Formula & System & Method & Remark & Si(attacked)–S(molecule) distance [Å] \\
\hline
fluorosilicate glass (SiOF) with 7% F (modelled as Si36F8O68) & reaction Si-F + H2S → Si-SH + HF of one molecule with one Si-F bond, at one 1.58 Å bond picked as typical, with the attacked Si bonded to F at 1.58, O at 1.60, O at 1.62 and O at 1.62 Å, and the leaving F to 1 Si, in the product & r²SCAN+rVV10 & the glass is a bond-switching model & 2.09 \\